We ran optB88-vdW on rev-vdW-DF2 geometries on an ordered monolayer of the sulfonic acid C12H26O3S (R-SO3H → RSO3* + H*, R = dodecyl, H* on a surface anion) on bare tetragonal SrTiO3(001), SrO-ended (4.95 × 10¹⁴ molecules/cm², 3 per cell) (remark: this kind of calculation missed its lab check; such changes were mostly too negative) and found that its WF shift vs. uncoated substrate (flat-band vacuum-level step) is 2.02 eV.
When an ordered monolayer of the phosphonic acid C6H2F5O3P (R-PO(OH)2 → RPO3H* + H*, R = pentafluorophenyl, H* on a surface anion) on uncoated wurtzite-phase ZnO (10-10) (2.39 × 10¹⁴ molecules/cm², 2 per cell) is calculated with rev-vdW-DF2 (remark: this kind of calculation missed its lab check; such changes were mostly too negative; protons moved, so the layer isn't quite the equation's product), the WF shift vs. uncoated substrate (flat-band vacuum-level step) is 0.93 eV.